DFT results

| compound | system | method | remark | shortest intracluster Pt–Pt distance [Å] | closest contact with a surface Ru atom [Å] | cluster charge by Bader (QTAIM) partitioning [e] | Σm_Hirshfeld over the cluster atoms (spin only) [μ_B] | metal–support adhesion energy of the whole cluster, with the free cluster held in its adsorbed shape (positive if bound) [eV] |
|---|---|---|---|---|---|---|---|---|
| Pt_2 adsorbed on the (2×2) O(hcp)/Ru(0001) surface at 0.25 ML O coverage | lowest-energy non-flat-lying structure | r2SCAN+rVV10 | the slab's magnetism may be an artefact | 2.32 | 2.45 | -0.33 | 0.4 | 3.86 |